Simulation summary

r2SCAN+rVV10 predicts that a Pca2_1 HfO2 (111) slab in vacuum (5 cation layers) (polar c axis, 2 O replaced with F (2 F per O) on each face of a 45 Å² surface cell) (remark: not checked against measurements; it may have no barrier to the lower form; only metastable) has a mean bond length of F bound to 1 cation (at the polarization's positive face) of 1.91 Å, a mean Bader charge of F bound to 1 cation (at the polarization's positive face) of -0.68 e, a mean d(M–F_2c) at the P⁺ surface of 2.10 Å, an average q_Bader of F bound to 2 cations (P+ face) of -0.75 e, a mean d(M–O_3c) at the P⁺ surface of 2.13 Å and an average q_Bader of O bound to 3 cations (P+ face) of -1.31 e.

LDA on r2SCAN+rVV10 geometries predicts that an unsupported (001) nanosheet of 4 cation layers taken from the θ polymorph of Al2O3 (C2/m) (indexed with a = 11.8 Å, b = 2.9 Å, c = 5.6 Å, no adsorbates) (remark: not checked against measurements) has an energy of the crystal that it was cut from relative to the bulk α (corundum, R-3c) phase of 127.8 meV per cation.

binary-encounter-Bethe (BEB) theory on Hartree-Fock orbitals with an ωB97M-V threshold predicts that gaseous [AlI3]2 (name: aluminium triiodide dimer) (remark: not checked against measurements) has a total cross section for ionization by electron impact at 70 eV of 33.8 Å², a total cross section for ionization by electron impact at 100 eV of 30.7 Å², a total cross section for ionization by electron impact at 200 eV of 22.2 Å², a total cross section for ionization by electron impact at 500 eV of 12.1 Å² and a total cross section for ionization by electron impact at 1000 eV of 7.09 Å².

HSE06 on r2SCAN geometries predicts that an O atom (bonded to 1 In and 3 Zn; 3.61 Å from the defect) at interstitial H (charge -1; as a hydroxyl; nearest metals Zn at 2.5 Å, In at 2.6 Å, In at 2.7 Å, Zn at 2.8 Å and In at 2.8 Å) in indium zinc oxide (amorphous, 1 In per 1 Zn) (remark: such values missed their lab check; a learned potential made the glass; it may ionize in a larger cell; metals trap two of the electrons, and in HSE06 such forms are almost never as stable as charge +1; includes a lasting rearrangement of the glass) has an electric quadrupole coupling constant C_Q of the O-17 nucleus of -2.93 MHz.

ωB97M-V//ωB97X-D3(BJ) predicts that the gas-phase dissociative ionization e⁻ + GeF2(OH)2 → GeF2(OH) + OH⁺ + 2 e⁻ (remark: not checked against measurements) has a thermochemical onset at 0 K of 17.35 eV.

r2SCAN meta-GGA gives an O atom (bonded to 3 In and 1 Zn; 3.94 Å from the defect) at interstitial H (charge -1; as a hydroxyl; nearest metals In at 2.6 Å, Zn at 2.7 Å, In at 2.8 Å, Zn at 2.8 Å and Zn at 2.9 Å) in indium zinc oxide (amorphous, 1 In per 2 Zn) (remark: not checked against measurements; a learned potential made the glass; metals trap two of the electrons, and in HSE06 such forms are almost never as stable as charge +1; includes a lasting rearrangement of the glass; without the cell's charged background, about 0.2 eV higher per unit of positive charge; with the core hole its sign may differ) an initial-state O 1s binding energy relative to the average for oxygen in the defect-free film of -0.07 eV and an initial-state O 1s core-level binding energy shift relative to the same atom in the defect-free structure of 0.09 eV.

B3LYP-D4/C-PCM gives the fourth transition state in the aqueous cleavage of the Ge-Si bond of Ge(SiH3)F2-SiH3 (a cluster model of SiGe) by F⁻ (3 further explicit waters, etchant at 1 mol/L, associative path; at this point: H transfer) a Ge–Si_LG distance (LG: leaving group) of 4.255 Å and an imaginary-mode frequency νi (magnitude) of 555 cm-1.

PBEsol ΔSCF on r2SCAN+rVV10 geometries predicts that a Hf atom (in C9H17HfN2O3; bonded to 2 N and C, and to 2 O of the surface) of the adsorbed product of the step O-Hf(C5H5)(NMe2)2* + O3 → O-Hf(NMe2)2(C5H5O3)* (earlier: HfCp(NMe2)3 binds at O-H and loses NMe2 as HNMe2) on α-cristobalite SiO2(101) with 4.9 single silanols per nm² (coverage 0.61 per nm²) (remark: not checked against measurements; the product may have lower forms; less sure for a transition metal in a compound) has a Hf 4f7/2 core-electron binding energy shift (ΔCEBE) from Hf attached to 3 N and 5 C in gaseous (C5H5)Hf[N(CH3)2]3 of 1.01 eV.

r2SCAN+rVV10 predicts that a Pca2_1 ZrO2 (001) slab in vacuum (6 cation layers) (27 Å² surface cell with 1 N on the positive face and 1 F on the negative, each in place of one O, polar along [001]) (remark: not checked against measurements) has a mean bond length in cation plane 1 from the P+ surface of 2.084 Å, a mean bond length in cation plane 2 from the P+ surface of 2.146 Å, a mean bond length in cation plane 3 from the P+ surface of 2.150 Å, a mean bond length in cation plane 4 from the P+ surface of 2.149 Å, a mean bond length in cation plane 5 from the P+ surface of 2.149 Å and a mean bond length in cation plane 6 from the P+ surface of 2.101 Å.

rev-vdW-DF2 gives cyclo[CCHCH2CHCHCHCH2CH](ads) + O(ads) → cyclo[CCCH2CHCHCHCH2CH](ads) + OH(ads) on Rh(111) (remark: this method missed its lab check) an energy barrier measured from the isolated adsorbed reactants of 1.32 eV.

rev-vdW-DF2 predicts that SiCl2N(CH3)2(ads) on Si-terminated MoSi2(112), tetragonal phase has a net QTAIM charge on the adsorbate of -0.51 e, a ΔΦ upon adsorption (1 adsorbate per 1.24 nm²) of -0.43 eV and a top harmonic vibrational frequency of the adsorbed species of 3049 cm-1.

DFT (PBEsol) predicts that polar orthorhombic (Pca21) ZrO2 with Er on 6.25% of the cation sites and compensating vacancies on 1.56% of the O sites ((111) film, -2% biaxial strain, Zr30Er2O63 SQS cell, single domain, axis 1 = long axis, axis 3 ∥ P (fluorite reference)) (remark: not checked against measurements) has a C44 of 77 GPa, a C55 of 79 GPa and a C66 of 113 GPa.

r2SCAN+rVV10 gives HfI4 adsorbed on bare platinum(111) (1.07 nm² surface unit cell) (remark: its electronic state is in doubt) an adsorption-induced change in cell dipole moment, positive with the positive end outward of 0.33 e Å, a ΔΦ of -0.57 eV, a vibrational zero-point term in the adsorption energy of 0.01 eV and an entropy of adsorption in the harmonic approximation at 250 °C and 1 bar of -192 J/(mol K).

transition-state theory on HSE06-D3(BJ)//r2SCAN+rVV10 predicts that the ligand transfer F* + BCl3 → Cl* + BFCl2, which hands Cl to a top Al atom (originally bonded to 6 F) on α-AlF3(01-12) at its sixfold site (1.92 nm² cell) (remark: r2SCAN+rVV10 missed its lab check on barriers; a lower path may exist; a more strongly bound state lies off this path) has a lg(k/s⁻¹) at 150 °C, reactant already adsorbed of 2.9, a lg(k/s⁻¹) at 250 °C, reactant already adsorbed of 4.7 and a lg(k/s⁻¹) at 350 °C, reactant already adsorbed of 6.0.

HSE06 on r2SCAN+rVV10 geometries predicts that wurtzite AlN with 16.7% La on the cation sublattice, the La atoms filling neighboring basal planes in turn (Al40La8N48 cell at zero stress, uniform ferroelectric switching through the h-BN-like structure) has a calculated VBM–CBM gap (at the transition state) of 1.65 eV.

r2SCAN meta-GGA gives P at the Σ5 (310)[001] symmetric tilt grain boundary in fcc Cu (substituting for Cu, 4.95 solute atoms per nm²) a minimum P–Cu separation of 2.25 Å, a QTAIM (Bader) atomic charge of the P solute of -0.54 e and a segregation-induced normal expansion of the grain boundary, relative to the undecorated boundary of 0.05 Å.